Simulation summary

compound & symmetry & system & functional & remark & formation energy [eV per atom] & measured \\
\hline
ordered Mg₀.₅Cd₁.₅TaPd₉ & I4mm & - & r2SCAN+SOC & doubtful: it includes the strain energy of another functional's geometry & -0.43 & - \\
AgTlMnTe₂ & F222 & - & GAM & doubtful: it includes the strain energy of another functional's geometry & -0.10 & - \\
Cs₂Rb₂AuBr₂Cl & P2/m & - & rSCAN & doubtful: it includes the strain energy of another functional's geometry & -1.62 & - \\
Cu₂ZnTiS₂Se₂ & Fmm2 & - & PET-MAD-S 1.6 (machine-learned potential) & - & -0.83 & - \\
Co₄CuIn & F4̄3m & - & MACE-MPA-0 (machine-learned potential) & - & 0.19 & - \\
Ba₂ScBiPb₂O₉ & Cmmm & - & revTPSS & doubtful: it includes the strain energy of another functional's geometry & -1.89 & - \\
Co₅NiAl₆ & Cmmm & - & PET-OMat-S (machine-learned potential) & - & -0.61 & - \\
LuCrRh₆ & P4/mmm & - & MS0 & - & -0.30 & - \\
CrHfPt₆ & P4/mmm & - & LDA & - & -0.63 & - \\
La₃CuO₆ & P2/m & - & r²SCAN & - & -3.03 & - \\
PbPdPt2O6 & Cmmm & - & SCAN+rVV10 & - & -0.86 & - \\
TiTaCo2Al4 & Pmm2 & - & revTPSS & doubtful: it includes the strain energy of another functional's geometry & -0.31 & - \\
In₂SnS & I4̄2d & - & MACE-MPA-0+D3(BJ) (machine-learned potential) & - & -0.23 & - \\
SrHoNi₄C₇ & P6₃mc & - & PBE & - & 0.54 & - \\
KSbCl4 & C2/m & - & HSE06+D3(BJ) & - & -1.33 & - \\
ScVIr6 & P4/mmm & - & PET-OMat-S (machine-learned potential) & - & -0.56 & - \\
H₄GeNCl₃ & R3 & - & r2SCAN+rVV10 & - & -0.78 & - \\
HgAsP & R3m & - & PET-OMAD-S (machine-learned potential) & - & 0.07 & - \\
TaNbCo5Ni & P4/mmm & - & RPA@PBEsol & doubtful: it includes the strain energy of another functional's geometry & -0.13 & - \\
Ba₄Hf₃Se₁₀ & I4/mmm & - & PBEsol & - & -1.67 & - \\
Ta2Mo4C3 & C2/m & C2/m order with 50% unlike pairs & PET-OMat-S (machine-learned potential) & - & -0.32 & - \\
Ge2CuS3 & P-3m1 & - & HSE06 & doubtful: it includes the strain energy of another functional's geometry & -0.11 & - \\
Sc₂Ag₅ & I4/mmm & - & MACE-MPA-0 (machine-learned potential) & - & -0.09 & - \\
Ge₃S₅Te & P3m1 & - & HSE06 & doubtful: it includes the strain energy of another functional's geometry & -0.11 & - \\
ordered Hg₀.₅Zn₀.₅Se₀.₅Te₀.₅ & C2 & P1 site ordering, fraction of unlike pairs = 50% & r²SCAN & - & -0.43 & - \\
ordered Mo₀.₁₂₅W₀.₈₇₅ & P4/mmm & - & PET-OMat-S (machine-learned potential) & - & -0.01 & - \\
AsS & Fm3̄m & - & r2SCAN+D3(BJ) & - & 0.21 & AsS (β, realgar): formation enthalpy -31 kJ/mol, or -0.161 eV/atom (298.15 K) \\
VCo₇ & P6̄m2 & - & r2SCAN+rVV10 & doubtful & 0.00 & - \\
cubic perovskite CdTiO₃ & Pm3̄m & - & LDA & doubtful: it includes the strain energy of another functional's geometry & -2.34 & CdTiO3 (phase not stated): formation enthalpy -1231.8 kJ/mol (298 K) \\
BePb3S4 & P-43m & - & TPSS & - & -0.40 & - \\
Hf₂Ir₅Mn & Amm2 & - & PET-OMat-S (machine-learned potential) & - & -0.68 & - \\
SrPbZnSb₂ & Cmc2₁ & - & optPBE-vdW & - & -0.44 & - \\